DFT results

amorphous Ti60Zr28Mg12 oxide; r2SCAN+rVV10 (remark: a learned potential made the glass; this method failed its lab check; its conductivities tend to be low); AF thermal conductivity at 600 K: 1.36 W/m-K
glassy silicon barium oxynitride (Si0.9Ba0.1O0.671N0.82); r2SCAN+rVV10 (remark: a learned potential made the glass; this method failed its lab check; its conductivities tend to be low); AF thermal conductivity at 100 K: 0.388 W/m-K; AF thermal conductivity at 150 K: 0.605 W/m-K; AF thermal conductivity at 200 K: 0.769 W/m-K; AF thermal conductivity at 250 K: 0.893 W/m-K; AF thermal conductivity at 400 K: 1.11 W/m-K; AF thermal conductivity at 500 K: 1.19 W/m-K
glassy SnZnOx (Sn:Zn = 70:30); r2SCAN+rVV10 (remark: a learned potential made the glass; this method failed its lab check; its conductivities tend to be low); AF thermal conductivity at 100 K: 0.449 W/m-K; AF thermal conductivity at 150 K: 0.596 W/m-K; AF thermal conductivity at 200 K: 0.698 W/m-K; AF thermal conductivity at 250 K: 0.768 W/m-K; AF thermal conductivity at 400 K: 0.877 W/m-K; AF thermal conductivity at 500 K: 0.910 W/m-K
glassy aluminum silicon oxynitride (Al0.76Si0.24O0.861N0.506); r2SCAN+rVV10 (remark: a learned potential made the glass; this method failed its lab check; its conductivities tend to be low); AF thermal conductivity at 600 K: 1.78 W/m-K